{"compound": "zinc-blende GaAs", "space_group": "F-43m", "system": "Ga-site Ag, -2 charge state, excluding phonon scattering by free carriers", "method": "HSE06 (partly with r²SCAN force constants) + T-matrix and Boltzmann transport", "remark": "the same calculation in r2SCAN missed its lab check on dopants that give free carriers; the defect's scattering is probably a little low", "lattice thermal conductivity at 300 K (1e17 defects/cm³) [W/(m K)]": 46.1, "lattice thermal conductivity at 300 K (1e18 defects/cm³) [W/(m K)]": 45.1, "lattice thermal conductivity at 300 K (1e19 defects/cm³) [W/(m K)]": 39.6, "lattice thermal conductivity at 300 K (1e20 defects/cm³) [W/(m K)]": 25.7, "lattice thermal conductivity at 300 K (1e21 defects/cm³) [W/(m K)]": 11.7}
{"compound": "gas-phase reaction Mo(iPrCp)2H2 → Mo(iPrCp)2H + H", "method": "a collision-limit estimate on r²SCAN-D4//PBE0-D3(BJ)", "remark": "not checked against measurements", "log10 of an upper bound on the high-pressure rate constant in s⁻¹ (200 °C)": -13.5, "log10 of an upper bound on the high-pressure rate constant in s⁻¹ (300 °C)": -8.2, "log10 of an upper bound on the high-pressure rate constant in s⁻¹ (400 °C)": -4.4}
{"compound": "RhCl(CO)2 + Al(N(CH3)2)3 → Rh(N(CH3)2)(CO)2 + Al(N(CH3)2)2Cl (ligand exchange, gas phase)", "method": "ωB97M-V//ωB97X-D3(BJ)", "remark": "not checked against measurements", "reaction enthalpy at 298 K [kJ/mol]": -6.8, "Gibbs energy of reaction at 100 °C and 1 bar [kJ/mol]": -10.7, "Gibbs energy of reaction at 200 °C and 1 bar [kJ/mol]": -11.6, "Gibbs energy of reaction at 300 °C and 1 bar [kJ/mol]": -12.4, "Gibbs energy of reaction at 400 °C and 1 bar [kJ/mol]": -13.2}
{"compound": "α-quartz SiO2", "space_group": "P3221", "system": "F on O's site next to a vacancy of O, charge -1, atom: O with 2 Si at 1.59 to 1.75 Å, 2.4 Å from the defect", "method": "PBEsol ΔSCF on r²SCAN geometries", "remark": "such values missed their lab check", "core-level O 1s binding-energy shift (relative to the perfect crystal) [eV]": -2.21}
{"compound": "an isolated pair of neutral Cl and Pt atoms", "system": "lowest electronic state found", "method": "scalar-relativistic r²SCAN", "energy of the next electron configuration found above the lowest (1 Å apart) [eV]": 0.66, "energy of the next electron configuration found above the lowest (1.8 Å apart) [eV]": 0.85, "energy of the next electron configuration found above the lowest (2 Å apart) [eV]": 0.37}
{"compound": "amorphous In-Ga oxide (In:Ga = 1:2)", "system": "Ga atom (bonded to 5 O at 1.89 to 1.95 Å), defect-free, quenched sample 1", "method": "r²SCAN with semicore states", "remark": "such values missed their lab check; a learned potential made the glass", "quadrupole coupling C_Q of ⁷¹Ga [MHz]": 18.4}
{"compound": "β-Si3N4", "system": "Si-site Pd, total magnetic moment 2 μB for q = 0 and 3 μB for q = -1", "method": "DD-r²SCAN + one-dimensional multiphonon theory with HSE06 coupling", "remark": "the spin is unsure; other routes probably dominate; such values missed their lab check badly, and real capture can be far faster", "direct multiphonon capture cross-section at 300 K (hole capture at charge -1) [cm²]": 2.7e-18}
{"compound": "the asymmetric 43.1° grain boundary (3 -15 5)/(13 -9 3) (Σ37) in fcc Cu", "method": "LAK + Landauer transport", "remark": "the same calculation in r2SCAN missed its lab check", "specific resistance [fΩ m²]": 0.211, "mean electron reflection probability (incident from the (3 -15 5) grain) [%]": 18.8, "mean electron reflection probability (incident from the (13 -9 3) grain) [%]": 20.0, "Landauer conductance per area [×10¹⁵ S/m²]": 0.9195}
{"compound": "Ir", "space_group": "Fm-3m", "system": "vacancy-mediated jump of one Ti solute atom into an adjacent vacant Ir site, migration path of 2.72 Å, initial-to-final site vector (0, 0.5, 0.5) in crystal coordinates", "method": "PBEsol", "remark": "not checked against measurements", "energy barrier [eV]": 1.63}
{"compound": "gas-phase EI fragmentation LaCl3(AsH3) + e⁻ → [LaCl2(AsH3)]⁺ + Cl + 2e⁻", "method": "B2GP-PLYP-D3(BJ)//ωB97X-D3(BJ)", "remark": "not checked against measurements", "thermochemical threshold energy at 0 K [eV]": 10.83}
{"compound": "rock-salt Al0.83Sc0.17N doped with 12.5 at.% Y (cation basis)", "system": "fully relaxed, single Al34Sc8Y6N48 SQS", "method": "LDA", "remark": "the same calculation in r2SCAN+rVV10 missed its lab check", "energy relative to the wurtzite phase [meV per formula unit]": 127.8}
{"compound": "neutral Xe atom interacting with a neutral Cs atom in vacuum", "system": "unrestricted formalism, lowest electronic state obtained", "method": "scalar-relativistic Hartree-Fock", "remark": "unlike r2SCAN's", "net number of unpaired spins (0.8 Å apart)": 7, "net number of unpaired spins (1.2 Å apart)": 3}